Computed values

With DFT (PBEsol), we obtain for orthorhombic La3Pt2NiZnSn2 in No. 38 a Debye temperature Θ_D from the average sound velocity of 237.1 K.

With DFT (PBEsol), we obtain for rhombohedral Cu4Al3 in No. 146 a Debye temperature Θ_D from the average sound velocity of 398.9 K.

With DFT (PBEsol), we obtain for TaNiGa in I4mm a Debye temperature Θ_D from the average sound velocity of 350.1 K.

Calculations on orthorhombic BaPb4Se5 in No. 71 with DFT (PBEsol) yield a Debye temperature Θ_D from the average sound velocity of 192.6 K.

Calculations on tetragonal Fe2AlSi in No. 123 with DFT (PBEsol) yield a Debye temperature Θ_D from the average sound velocity of 693.8 K.

Calculations on orthorhombic Ta6RhPt5 in No. 71 with DFT (PBEsol) yield a Debye temperature Θ_D from the average sound velocity of 344.1 K.

With DFT (PBEsol), we obtain for trigonal CdZn2STe2 in No. 156 a Debye temperature Θ_D from the average sound velocity of 222.9 K.

With rigid-ion Morse (force field), we obtain for rhombohedral Al4ZrTi2O12 in No. 148 a Debye temperature Θ_D from the average sound velocity of 823.5 K.

Calculations on tetragonal Zr3Te in No. 123 with DFT (PBEsol) yield a Debye temperature Θ_D from the average sound velocity of 320.5 K.

With PET-OMat-S (machine-learned potential), we obtain for orthorhombic Pt6CoAl2 in No. 69 a Debye temperature Θ_D from the average sound velocity of 275.9 K.

Calculations on CoPt2Ge4 in C2/m with DFT (PBEsol) yield a Debye temperature Θ_D from the average sound velocity of 331.4 K.

With hybrid DFT (HSE06), we obtain for tetragonal Ta4NiPt in No. 97 a Debye temperature Θ_D from the average sound velocity of 343.4 K.

Calculations on rhombohedral In4Bi3SbO8 in No. 166 with SevenNet-0 (machine-learned potential) yield a Debye temperature Θ_D from the average sound velocity of 222.2 K.

With hybrid DFT (HSE06), we obtain for triclinic Mg2Hg4S2Te3Se in No. 1 a Debye temperature Θ_D from the average sound velocity of 171.3 K.

Calculations on orthorhombic YSc3O6 in No. 31 with DFT (r2SCAN) yield a Debye temperature Θ_D from the average sound velocity of 514.8 K.

With DFT (PBEsol), we obtain for monoclinic Hf5TiN5 in No. 12 a Debye temperature Θ_D from the average sound velocity of 476.3 K.